{"compound": "argutite (GeO2)", "system": "(001) slab, d_slab = 7.2 Å", "method": "PBE+rVV10L", "electron affinity [eV]": 6.43}